formula; space group; method; remark; mean atomic volume [A^3/atom]
orthorhombic Ag2V; Cmcm, no. 63; DFT-r2SCAN; "not the ground state; doubtful"; 16.8